Computed values

With transition-state theory on optB88-vdW//r²SCAN+rVV10, we obtain for the reaction O-[C4H12NSi]* + Hf(MeCp)2Me2 → O-Hf(MeCp)2Me* + [C4H12NSi]Me (Hf(MeCp)2Me2 = dimethylbis(methylcyclopentadienyl)hafnium) at a full inhibitor layer of bis(dimethylamino)dimethylsilane (bound by SiMe2(NMe2)2 + H* → SiC4H12N* + C2H7N; 2.1 per nm²), less one molecule per cell, on a-SiO2 slab with 4.1 surface OH per nm² (A = 1.45 nm², P = 10 Pa) (remark: not checked against measurements; a higher saddle may lie on the way; from a constrained structure, not a true saddle; one patch of a glass that a learned potential made; the reference layer relaxed to a lower form; the slab has a lower form; the true top may be higher; with estimated vibrations) a log10 of the net rate per site in s⁻¹ at 150 °C, for this reaction in the absence of competing ones of -23.6, a log10 of the net rate per site in s⁻¹ at 250 °C, for this reaction in the absence of competing ones of -19.6 and a log10 of the net rate per site in s⁻¹ at 350 °C, for this reaction in the absence of competing ones of -16.8.
Calculations on a P-for-O substitution in MgO (magnesium monoxide) (charge-neutral paramagnetic centers with 1 unpaired electron, N_def = 1×10^20 cm^-3) with r²SCAN + T-matrix and Boltzmann transport (remark: this method missed its lab check; leaves out scattering by the defect's spin or reorientation; the change in the bonds probably reaches beyond the atoms calculated) yield a lattice thermal conductivity at 300 K with a boundary scattering length of 20 nm of 14.3 W m⁻¹ K⁻¹, a lattice thermal conductivity at 300 K with a boundary scattering length of 100 nm of 20.6 W m⁻¹ K⁻¹ and a lattice thermal conductivity at 300 K with a boundary scattering length of 1000 nm of 26.7 W m⁻¹ K⁻¹.
Calculations on CH3CH2OH* dissociation to CH3CH2O* and H* on the Ru(0001) surface with 1.9 preadsorbed EtCp ligands per nm² (lateral cell area: 1.59 nm²) with rev-vdW-DF2 (remark: this method missed its lab check on clean surfaces' barriers; any barrier to entering the layer is left out) yield an ETS − E(gas-phase reactant) of -0.06 eV.
With r²SCAN with semicore states, we obtain for an O atom (bonded to 1 In, 1 Ga and 1 Zn at 1.81 to 2.05 Å) in amorphous multicomponent oxide with In, Ga and Zn cations in a mole ratio of 3:2:1 (defect-free, melt-quenched sample 1) (remark: such values missed their lab check; a learned potential made the glass) a NQCC C_Q for ¹⁷O of 3.59 MHz.
With RPBE, we obtain for B interstitial segregant at the (114)[1-10] symmetrical tilt grain boundary in C11b-type WSi2 (1 solute atom per 0.82 nm²) (remark: not checked against measurements) a segregation energy for the energetically preferred site, interstitial solute in bulk WSi2 as reference (negative = stable segregation) of -2.06 eV.
With r²SCAN ΔSCF, we obtain for a Ga atom (neighbours O at 1.89, 1.92, 2.04 and 2.05 Å; H at 1.62 Å; nearest metal Ga at 3.09 Å; 1.62 Å from the defect) at an O vacancy holding one H (charge +1; as H on metal; the missing O was bonded to 1 In and 2 Ga; nearest metals Ga at 1.8 Å, In at 2.2 Å, Ga at 2.3 Å, Ga at 3.4 Å and Ga at 3.7 Å) in amorphous In-Ga oxide (In:Ga = 1:5) (remark: not checked against measurements; a learned potential made the glass; without the cell's charged background, about 0.2 eV higher per unit of positive charge) a core-electron binding energy shift ΔCEBE of Ga 2p from the Ga mean in the defect-free film of 0.22 eV.
Calculations on a Zn atom (bonded to 4 O; 2.81 Å from the defect) at an O vacancy (charge +2; the missing O was bonded to 4 Zn; nearest metals Zn at 2.4 Å, Zn at 2.5 Å, Zn at 2.5 Å, Zn at 2.6 Å and Zn at 2.8 Å) in amorphous indium zinc oxide with an atomic In:Zn ratio of 1:3 with LAK on r²SCAN geometries (remark: such values missed their lab check; a learned potential made the glass; the sign means little, as η is near 1) yield a ⁶⁷Zn NMR quadrupolar coupling parameter C_Q of -21.2 MHz.
Calculations on O_i in amorphous InGaZnO4 with a low mass density of 4.75 g/cm³ (at a site where it rests at charge 0 as a peroxide ion, with O bonded to Ga at 1.91 Å, In at 2.21 Å, and O bonded to Zn at 2.06 Å, In at 2.22 Å, Fermi level at the conduction band minimum, against ½O2) with DFT-HSE06 (remark: a learned potential made the glass; not checked against measurements, and a related check on crystals missed; one site in one model) yield a formation energy of the defect in the 0 charge state of 0.83 eV and a formation energy of the defect in the -2 charge state of -1.38 eV.
Calculations on an N atom (in C2H6N; bonded to 2 C, and to Ta of the surface) of reacted SiMe3(NMe2) (split into C3H9Si (on N) and C2H6N (on Ta)) on structurally distorted (100)-oriented cubic TaN with a bare surface (areal coverage of 0.65 per square nanometer) with PBEsol ΔSCF on r²SCAN+rVV10 geometries (remark: not checked against measurements; the thin slab distorts; the surface is metastable, as it has a lower form; the slab is probably too thin, so it may be 0.4 eV off; other products may be lower) yield a N 1s binding energy plus the adsorbate-free surface's work function, minus the 1s binding energy of N bonded to 2 C and one Si in gas-phase Me3SiNMe2 of -2.19 eV.
Calculations on the gas-phase reaction [Hf(OEt)4]2 → 2 Hf(OEt)4 with a collision-limit estimate on ωB97M-V//PBE0-D3(BJ) (remark: not checked against measurements) yield a log10 of the upper-bound first-order rate constant (s⁻¹) in the high-pressure limit at 200 °C of 5.5, a log10 of the upper-bound first-order rate constant (s⁻¹) in the high-pressure limit at 300 °C of 8.7 and a log10 of the upper-bound first-order rate constant (s⁻¹) in the high-pressure limit at 400 °C of 10.9.
With r²SCAN molecular dynamics, we obtain for one impact of a neutral 50 eV Ar atom on fluorinated monoclinic HfO2(-111) with 18.3 × 10¹⁴ F atoms/cm² (normal impact, in-plane distance from the aim point 1.14 Å for F (height 1.0 Å) and 1.30 Å for Hf (depth 0.5 Å), sample at 0 K, depths referenced to the topmost host atom, negative outward) (remark: one trajectory, not a mean) a distance between the projectile and the closest atom at time 27.4 fs of 1.83 Å, a distance between the projectile and the closest atom at time 28.3 fs of 1.83 Å, a distance between the projectile and the closest atom at time 45.5 fs of 1.68 Å, a distance between the projectile and the closest atom at time 114.2 fs of 2.39 Å, a distance between the projectile and the closest atom at time 239.1 fs of 2.38 Å and a distance between the projectile and the closest atom at time 323.1 fs of 2.39 Å.
Calculations on the vapor-phase conversion of CrO2Cl2 and Zn(C2H5)2 into CrO2(C2H5)Cl and Zn(C2H5)Cl by exchange of ligands with PBE0-D3(BJ)//ωB97X-D3(BJ) (remark: not checked against measurements) yield an activation enthalpy ΔH‡ at 298 K for the singlet pathway from isolated reactants of 15.6 kJ mol⁻¹.
Calculations on CH2NH2* → CHNH2* + H* on W(110) with r²SCAN+rVV10//rev-vdW-DF2 (remark: the same calculation in rev-vdW-DF2 missed its lab check) yield an intrinsic activation energy of the surface step, from the adsorbed reactant of 0.56 eV.
With r²SCAN + a Boltzmann-Landauer line model, we obtain for a polycrystalline L12 Al3Sc interconnect line with a 1 nm nonconducting liner (trench aspect ratio (depth:width) of 2, 295 K, walls fully diffuse, grain size = linewidth) (remark: not checked against measurements; some of the line model's inputs missed their lab checks; the comparison may favor copper; the grain boundaries' resistance may depend on the cell) a resistance relative to a 2 nm-lined Cu line at a trench width of 10 nm of 2.47, a resistance relative to a 2 nm-lined Cu line at a trench width of 20 nm of 3.31 and a resistance relative to a 2 nm-lined Cu line at a trench width of 50 nm of 3.69.
Calculations on MgF(NH2)(g) dissociating to MgF(g) and NH2(g) with B2GP-PLYP-D3(BJ)//ωB97X-D3(BJ) (remark: not checked against measurements) yield a bond dissociation energy at 0 K of 3.48 eV.
With r²SCAN+rVV10, we obtain for the reaction B-C + NH3 → B-NH2 + H-C of one molecule with one B-C bond in SiBCN glass (H atomic fraction 8%, model stoichiometry Si28B24N54C8H10) (at one 1.72 Å bond picked for a low transition state, with the attacked B bonded to 1 N and 2 C, and the leaving C to 4 B at angles of 87°, 109° and 119° to the bond, in the product) (remark: the glass is a bond-switching model) an atoms-in-molecules (AIM) charge on the B undergoing attack of 2.15 e, a Bader charge on the leaving C atom of -2.00 e, a Bader charge on the N atom of the molecule of -1.60 e and an AIM charge on the hydrogen atom being transferred of 0.03 e.
Calculations on MeCp adsorbed on Ir(111) precovered with 5.6 CO per nm² (lateral cell area: 1.61 nm²) with RPBE//rev-vdW-DF2 (remark: the same calculation in rev-vdW-DF2 missed its lab check on clean surfaces) yield a formation energy relative to CH4(g) and H2(g) of 7.22 eV.
Calculations on ScCu2Si2 [#139] with DFT-r2SCAN (remark: not checked against measurements) yield a (ρ₀λ)_a, constant mean free path of 18.4 ×10⁻¹⁶ Ω m², a ρ₀λ product along c (constant mean free path approximation) of 18.5 ×10⁻¹⁶ Ω m² and an orientation-averaged ρ₀λ figure of merit in the constant-mean-free-path approximation of 18.4 ×10⁻¹⁶ Ω m².
With DFT-r2SCAN, we obtain for an Ag-for-Si substitution in 4H-carborundum (ground-state configuration in each charge state) (remark: not checked against measurements) a lowest principal value of the elastic dipole tensor for q = +1, EF = E_VBM (positive = expansive) of 8.0 eV, a middle of the three eigenvalues of the elastic dipole P, charge state q = +1, Fermi level pinned at the VBM, P > 0 for expansion of 11.7 eV and a largest principal value of the elastic dipole tensor in charge state +1 with the Fermi level at the VBM (positive for lattice expansion) of 15.3 eV.
With scalar-relativistic PBE0, we obtain for the Be–As pair (neutral atoms, isolated) (lowest potential curve found, separated-atom asymptote set to zero) (remark: not checked against measurements) an interatomic potential at 0.8 Å of 65.05 eV, an interatomic potential at 0.9 Å of 42.68 eV, an interatomic potential at 1 Å of 28.67 eV, an interatomic potential at 1.1 Å of 19.26 eV, an interatomic potential at 1.2 Å of 12.68 eV and an interatomic potential at 1.3 Å of 8.105 eV.
With PBE0-D3(BJ)//ωB97X-D3(BJ), we obtain for the gas-phase dissociative ionization e⁻ + GeCl3(Me-amd) → GeCl2(Me-amd) + Cl⁺ + 2 e⁻ (Me-amd: N,N'-dimethylacetamidinato) (remark: not checked against measurements) a thermochemical threshold Eth(0 K) of 16.67 eV.
With DFT-r2SCAN, we obtain for polar orthorhombic (Pca21) Hf0.5Zr0.5O2 with Al on 6.25% of the cation sites and compensating vacancies on 1.56% of the O sites ((001) film at -2% biaxial strain, one quasi-random Hf15Zr15Al2O63 cell, uniform polarization reversal through the tetragonal structure) (remark: not checked against measurements) a polarization reversal barrier of 60.6 meV per formula unit, a ΔE(reversed − initial), same dopant site occupancy of 41.5 meV per formula unit and a half the switched polarization along c of 49.8 μC/cm².
Calculations on (CH3)3CNH2 on the (110) surface of molybdenum with rev-vdW-DF2 yield a smallest bond length between N of the adsorbate and Mo of the surface of 2.33 Å, a longest intra-adsorbate C-C bond length of 1.53 Å and a C–N bond length in the adsorbate of 1.51 Å.
With harmonic transition-state theory on rev-vdW-DF2, we obtain for the reaction CoCp2* + H* → Co(Cp)* + CpH* on Al/Co-terminated CoAl(110) (remark: this method missed its lab check on barriers; the program warned about an electronic state; the path may rise further; a lower path, on which other bonds change too, may exist; only an estimate, as no saddle converged) a log10(kf/s⁻¹) at 200 °C, per site at unit coverages of -3.1, a log10(kf/s⁻¹) at 300 °C, per site at unit coverages of -0.3 and a log10(kf/s⁻¹) at 400 °C, per site at unit coverages of 1.7.